compound	space group	theory	cell volume per atom [Å³/atom]
Au3C	#166	r2SCAN	19.3
LaNi4In	#216	r2SCAN	15.2